the aqueous cleavage of the Si-N bond of Si(NH2)2F-NHSiH3 (a cluster model of silicon nitride) by HF2⁻, 4 further explicit waters, etchant at 1 mol/L, associative path
functional: r2SCAN-D4/SMD//B3LYP-D4
remark: this method missed its lab check; the change with temperature is unreliable; probably overstates the barrier, as another protonated group would leave first; another path, with a much lower barrier, may be taken instead; ωB97M-V's Si-N barriers are far below those from measured etch rates
log10 of the Eyring rate constant per bond (s⁻¹) at 80 °C and 1 M etchant: 5.7

the aqueous cleavage of the Sn-O bond of Sn(OH)3-OSi(OH)3 (a cluster model of a silicate of Sn) by OH⁻, 3 further explicit waters, etchant at 1 mol/L, hydrolysis
functional: r2SCAN-D4/SMD//B3LYP-D4
remark: this method missed its lab check; the change with temperature is unreliable; rough, as its top isn't a saddle; the metal has fewer neighbors than in many solids, so may react far more easily than its film; the metal may hold too few waters; ωB97M-V's barriers on metals are below measured ones; forms with a further bridge, which can be much lower, were left out
log10 of the Eyring rate constant per bond (s⁻¹) at 80 °C and 1 M etchant: 7.7

aqueous Ge-Si scission with F⁻ as the etching species (Ge(SiH₃)(OH)₂-SiH₃ cluster for SiGe), no further explicit waters, etchant at 1 mol/L, associative path
functional: ωB97M-V/C-PCM//B3LYP-D4
remark: this method missed its lab check; the change with temperature is unreliable; with so few waters the separated reactants lie too high, so the etchant seems too reactive; ωB97M-V's barriers for Ge and SiGe are far above those from measured etch rates
log10 of the Eyring rate constant per bond (s⁻¹) at 80 °C and 1 M etchant: 0.7

aqueous Si-O scission with F⁻ as the etching species (Si(OSiH₃)F₂-OSiH₃ cluster for SiO₂), 3 further explicit waters, etchant at 1 mol/L, associative path
functional: PBE0-D3(BJ)/SMD//B3LYP-D4
remark: this method missed its lab check; the change with temperature is unreliable
log10 of the Eyring rate constant per bond (s⁻¹) at 80 °C and 1 M etchant: 2.9

Ga-N cleavage by aqueous acetic acid in a Ga(OH)₂(H₂O)-NHGa(OH)₂(H₂O) cluster representing GaN, 3 further explicit waters, etchant at 1 mol/L, a path on which the metal first binds the new group
functional: LC-ωPBE-D3(BJ)/SMD//B3LYP-D4
remark: this method missed its lab check; the change with temperature is unreliable; the metal has fewer neighbors than in many solids, so may react far more easily than its film; the metal may hold too few waters; ωB97M-V's barriers on metals are below measured ones; forms with a further bridge, which can be much lower, were left out
log10 of the Eyring rate constant per bond (s⁻¹) at 80 °C and 1 M etchant: 5.0

splitting of the germanium model compound Ge(GeH₃)(OH)₂-GeH₃ at the Ge-Ge bond by the OH⁻ anion in water, 3 further explicit waters, etchant at 1 mol/L, associative path
functional: ωB97M-V/C-PCM//B3LYP-D4
remark: this method missed its lab check; the change with temperature is unreliable; ωB97M-V's barriers for Ge and SiGe are far above those from measured etch rates
log10 of the Eyring rate constant per bond (s⁻¹) at 80 °C and 1 M etchant: 2.2

joint attack of HF and H₃O⁺ on Si(OH)₃-OTi(OH)₃ (a cluster representing titanium silicate) that breaks the Si–O bond in water, 3 further explicit waters, etchant at 1 mol/L, its parts already together, associative path
functional: LC-ωPBE-D3(BJ)/SMD//B3LYP-D4
remark: this method missed its lab check; the change with temperature is unreliable; the metal has fewer neighbors than in many solids, so may react far more easily than its film; the metal may hold too few waters; forms with a further bridge, which can be much lower, were left out
common logarithm of the transition-state theory (TST) rate per bond per second with 1 molar pre-associated etchant at 80 °C: 4.3

reaction of F⁻(aq) with the silicon nitride model cage Si₄(NH)₆ that breaks the Si–N bond of Si(NH₂)-NH at one corner (remaining corners terminated with H), 3 further explicit waters, etchant at 1 mol/L, associative path
functional: r2SCAN-D4/SMD//B3LYP-D4
remark: this method missed its lab check; the change with temperature is unreliable; ωB97M-V's Si-N barriers are far below those from measured etch rates
log10 of the Eyring rate constant per bond (s⁻¹) at 80 °C and 1 M etchant: 3.6